Simulation summary

formula	space group	method	remark	magnetic moment [μB/atom]
NiScP	Pnma, No. 62	DFT-r2SCAN	-	0.00
RbC2O2	C2/m	DFT-r2SCAN	-	0.00
Sc$_4$Sb$_3$S	Cmmm, No. 65	r2SCAN+rVV10	-	0.00
1T-SiTe2	P-3m1	vdW-DF3-opt2	-	0.00
SrLi$_2$GeTe$_4$	I-42m, No. 121	HSE06+D3	-	0.00
ZrB$_6$	Pm-3m, No. 221	DFT-r2SCAN	-	0.00
Sn$_2$Ti$_5$C$_3$	R-3m, No. 166	r2SCAN+rVV10	-	0.00
witherite (barium carbonate)	-	DFT-HSE06	-	0.00
WNbS$_4$	Pm, No. 6	rev-vdW-DF2	-	0.00
Ca2Rh3Ge5	Ibam	DFT-r2SCAN	-	0.00
CoLa$_3$O$_7$	Cmcm, No. 63	r2SCANh	-	0.18
Ga$_6$Co$_5$	Immm, No. 71	DFT-PBEsol	-	0.00
Mg$_2$Rb$_3$Cl$_7$	I4/mmm, No. 139	r2SCAN+rVV10	-	0.00
Ti8Nb2Os	C2/m	DFT-r2SCAN	the magnetic order is undecided	0.00
C14 Zn$_2$Ti	P6$_3$/mmc, No. 194	DFT-r2SCAN	-	0.46
lead zirconate (PbZrO$_3$)	R-3, No. 148	r2SCAN+rVV10	-	0.00
AcTe3	Cmcm	rev-vdW-DF2	-	0.00
ordered Ga$_{0.875}$Al$_{0.125}$P	F-43m, No. 216	DFT-HSE06	-	0.00
B19 PdTi	Pmma, No. 51	DFT-r2SCAN	the magnetic order is undecided	0.00
Rh$_3$ZrB	Pm-3m, No. 221	DFT-r2SCAN	-	0.00
TiCu$_{16}$Sr$_7$O$_{24}$	Cm, No. 8	DFT-r2SCAN	the magnetic order is undecided	0.00
Zn$_2$CdTe$_3$	Cc, No. 9	DFT-HSE06	-	0.00
AuSbS	Pnma, No. 62	DFT-r2SCAN	-	0.00
perovskite barium zirconium sulfide	Pnma, No. 62	DFT-r2SCAN	-	0.00